{"formula": "gallium arsenide", "sg": "F-43m", "case": "boron on the gallium sublattice at the As-core 90° Shockley partial dislocation, Burgers vector 1/6⟨112⟩, line along ⟨110⟩, glide plane (111), core structure: glide set, with the double-period reconstruction, one defect per 16.0 Å of line", "xc": "HSE06 on r2SCAN geometries", "remark": "the same calculation in r2SCAN missed its lab check in Si", "binding energy to the dislocation (positive = attractive) at a Fermi level 0.25 eV above the VBM [eV]": 0.43, "binding energy to the dislocation (positive = attractive) at a Fermi level 1.11 eV above the VBM [eV]": 0.93}
{"formula": "silicon", "sg": "Fd-3m", "case": "perfect 60° dislocation with an interstitial Ar at its core,, Burgers vector 1/2⟨110⟩, line along ⟨110⟩, glide plane (111), core structure: glide set, with a 5/7 ring and its core atoms paired along the line, one defect per 15.4 Å of line", "xc": "HSE06 on r2SCAN geometries", "remark": "the same calculation in r2SCAN missed its lab check", "binding energy to the dislocation (positive = attractive) at a Fermi level 0.23 eV above the VBM [eV]": 4.65, "binding energy to the dislocation (positive = attractive) at a Fermi level 0.73 eV above the VBM [eV]": 4.70}
{"formula": "silicon carbide", "sg": "P6_3mc", "case": "Si-site W at the Si-core 90° partial (Shockley type, basal plane), 4H polytype, Burgers vector 1/3⟨1-100⟩, line along ⟨11-20⟩, glide plane (0001), core structure: glide set, with the single-period reconstruction, one defect per 12.3 Å of line", "xc": "HSE06 on r2SCAN geometries", "remark": "the same calculation in r2SCAN missed its lab check in Si", "binding energy to the dislocation (positive = attractive) at a Fermi level 0.76 eV above the VBM [eV]": 0.75, "binding energy to the dislocation (positive = attractive) at a Fermi level 2.61 eV above the VBM [eV]": 1.65}
{"formula": "indium phosphide", "sg": "F-43m", "case": "nickel on the indium sublattice at the P-core 30° Shockley partial dislocation, Burgers vector 1/6⟨112⟩, line along ⟨110⟩, glide plane (111), core structure: glide set, with its core atoms paired along the line, one defect per 16.7 Å of line", "xc": "HSE06 on r2SCAN geometries", "remark": "the same calculation in r2SCAN missed its lab check in Si; includes the potential of a charged line, which depends on the cell", "binding energy to the dislocation (positive = attractive) at a Fermi level 0.55 eV above the VBM [eV]": 0.47, "binding energy to the dislocation (positive = attractive) at a Fermi level 1.29 eV above the VBM [eV]": 0.47}